hcp Ru(0001) / Ca-terminated CrB-type CaSi(010) junction, listed bottom to top, 6:2 surface-cell match, strain ≤ 2%, close-packed rows parallel
functional: r²SCAN
remark: an idealized interface; the two crystals' first layers interlock; a lower structure may exist
vertical spacing between the top Ru plane and the bottom CaSi plane: -0.05 Å